At the vdW-DF2 level, monoclinic ordered Ge₂.₅Si₀.₅C in Pm, #6 shows a computed bandgap of 0.00 eV.
At the DFT-PBEsol level, a monoclinic Ni₅CoRh₄(100) slab in C2/m, #12 (19.1 Å thick film) shows a computed bandgap of 0.00 eV.
At the DFT (r2SCAN) level, orthorhombic CuNi₃Co₆ in Amm2, #38 shows a computed bandgap of 0.00 eV.
According to HSE12s, the (010) surface of HfZrW2C4 in C2/m (7.9 Å film) has a computed bandgap of 0.00 eV.